Simulation summary

Formula	System	Functional	Remark	Result
TiN(111), with a full layer of O in the places of the next N, and H on one O in three, carrying the product of O-H* + Ru(EtCp)2 → O-Ru(EtCp)* + EtCpH	H2 adsorbed, 0.93 nm² cell	r²SCAN+rVV10	the precursor's own reaction is doubtful; the reference surface relaxed to a lower form	change in the surface-normal dipole moment per cell on adsorption, positive if its positive end is on the vacuum side -0.02 e Å; work function change ΔΦ on adsorption 0.04 eV; zero-point vibrational energy correction to E_ads 0.06 eV; harmonic adsorption entropy at 250 °C and 1 bar -69 J/(mol K)
clean C54-TiSi2(001)	bis(ethylbenzene)molybdenum adsorbed, 1.57 nm² supercell	r²SCAN+rVV10	the adsorbed molecule has a nearly broken bond; the slab has a lower form	change in the surface-normal dipole moment per cell on adsorption, positive if its positive end is on the vacuum side 0.70 e Å; work function change ΔΦ on adsorption -0.83 eV; zero-point vibrational energy correction to E_ads -0.06 eV; harmonic adsorption entropy at 250 °C and 1 bar -228 J/(mol K)
amorphous HfO2 with 6.7 OH per 100 Å² of surface	dichlorodimethylsilane adsorbed, 1.19 nm² supercell	r²SCAN+rVV10	includes a rearrangement of the surface; one patch of a glass that a learned potential made; the adsorbed molecule has a nearly broken bond	change in the surface-normal dipole moment per cell on adsorption, positive if its positive end is on the vacuum side -0.20 e Å; zero-point vibrational energy correction to E_ads 0.05 eV
amorphous SiO2 with 4.1 OH per 100 Å² of surface	H2O adsorbed on a full inhibitor layer of butyl(dimethylamino)dimethylsilane (bound by SiMe2(nBu)(NMe2) + H* → SiC6H15* + C2H7N; 2.1 per nm²), 1.45 nm² supercell	r²SCAN+rVV10	one patch of a glass that a learned potential made; the slab has a lower form	change in the surface-normal dipole moment per cell on adsorption, positive if its positive end is on the vacuum side -0.02 e Å; zero-point vibrational energy correction to E_ads 0.13 eV; harmonic adsorption entropy at 250 °C and 1 bar -158 J/(mol K)